Simulation summary

compound	symmetry	system	method	remark	result
ZrMn2P2	I4/mmm	-	MACE-MPA-0 (machine-learned potential)	doubtful: it relaxed to a cell whose proportions differ from the given one's by over 8%	bulk modulus B_0 158 GPa
Pd3AgTe	P21/m	(010) surface, 9.4 Å film	HISS	-	calculated bandgap energy 0.00 eV
stannite Cu2ZnGeSe4	I-42m	Fe substituting for Cu, 1 in 8	r2SCAN	doubtful: the moment doesn't fit the electron count, so bands are partly filled on this k-mesh	net spin magnetization integrated over the cell 3.37 Bohr magnetons; maximum site-projected spin moment 3.115 Bohr magnetons
Pt5Ni7	C2/m	-	PBEsol	-	mean atomic volume 12.5 Å³/atom
Al3InPAsSb2	Amm2	-	OFR2	-	effective mass of electrons 0.18 m₀
ordered Ag3In0.25Al0.75	P4/mmm	neutral silver vacancy (site 4 of 5), 32-site supercell, all Δμ = 0 relative to the elemental phases	PET-OMAD-S (machine-learned potential)	-	formation enthalpy 0.69 eV
Rb2AgCl7	C2/m	(100) surface, film thickness 10.0 Å	r2SCAN	-	γ_surf 0.18 J m⁻²
Mg2ZnS2Se	Cmc21	bismuth at the zinc position, 1 out of 8	PBEsol	-	substitution energy 2.79 eV
Mg4Zn4S7Se	P3m1	neutral zinc vacancy (site 2 of 4), calculated in a cell of 48 atoms	HISS	-	calculated largest gap near E_F 2.951 eV; calculated HOMO-LUMO energy gap ΔE_HL 0.129 eV; net spin magnetization integrated over the cell 2 Bohr magnetons; maximum site-projected spin moment 0.398 Bohr magnetons
V2RhPt	Cmmm	neutral vanadium-on-rhodium antisite, 32-site supercell, all Δμ = 0 relative to the elemental phases	PBEsol	-	formation enthalpy 1.25 eV
KICl2	C2/c	(001) surface, film thickness 13.0 Å	r2SCAN+D3(BJ)-ATM+SOC	-	ionisation energy 6.53 eV
NbNiSi	P4/nmm	(100) surface, film thickness 8.8 Å	MACE-MPA-0 (machine-learned potential)	-	γ_surf 2.54 J m⁻²
SnGe2Si4C3	Cm	-	PET-MAD-S 1.6 (machine-learned potential)	-	mean atomic volume 14.8 Å³/atom
TiTaPtS6	P1	-	rev-vdW-DF2	doubtful: it relaxed to a cell whose proportions differ from the given one's by over 8%	calculated bandgap energy 0.00 eV
ZnReF6	R-3	(11-20) surface, film thickness 12.9 Å	r2SCAN	-	maximum site-projected spin moment 1.772 Bohr magnetons
zinc-blende BeSe	-	-	HSE06	-	mean atomic volume 17.0 Å³/atom
Sb2STe2	R-3m	germanium at the antimony position, 1 out of 14	r2SCAN+rVV10	-	substitution energy 0.55 eV
HgGa2Se2	C2/m	-	PBEsol	-	mean atomic volume 26.3 Å³/atom
SrRhGe3	I4mm	-	HSE06	-	calculated bandgap energy 0.00 eV
Zr2Sn	Pnma	(001) surface, film thickness 13.7 Å	r2SCAN	-	WF 3.23 eV
InSb5Se4Te5	Cm	sheet, 2 layers	LDA	doubtful	electron affinity χ 4.45 eV
Ta3Ru	Fm-3m	-	PBEsol	-	electronic DOS in a window of about ±0.4 eV centered on the Fermi energy 0.630 states/eV per atom
Au5Ag6Zn	Immm	(001) surface, film thickness 6.0 Å	r2SCAN+D4	doubtful: it includes the strain energy of another functional's geometry	γ_surf 1.25 J m⁻²
Y3Cu2Ag	P4/mmm	-	PET-MAD-S 1.6 (machine-learned potential)	-	C44 31.70 GPa; ν_VRH 0.306; longitudinal acoustic velocity (polycrystalline average) 4.161 km/s; isotropic aggregate V_S 2.200 km/s; elastic Debye temperature θ_D 262.0 K